[DFT (r2SCAN)] hexagonal vanadium aluminum carbide (space group P6₃/mmc, #194), Cu at the C position (Cu_{C}): magnetic moment of Cu = 0.0 μB, relaxation volume = 12.9 Å³, shortest Cu-V distance = 2.22 Å
[DFT (r2SCAN)] single interstitial Cu atom in a-Ti₃₇Al₂₇C₃₆, geometry-optimized from the largest cavities, site average (remark: a learned potential made the glass): magnetic moment of Cu (at the easiest hop's saddle) = 0.0 μB, distance from Cu to its nearest atom (at the easiest hop's saddle) = 2.21 Å
[DFT (r2SCAN)] cubic titanium nitride (space group Fm3̄m, #225), Cu diffusion by exchange with a vacancy, substituting for N, as a complex with a vacant N site: magnetic moment of Cu (in the lowest state) = 0.0 μB, relaxation volume (in the lowest state) = 9.1 Å³, shortest Cu-Ti distance (in the lowest state) = 2.28 Å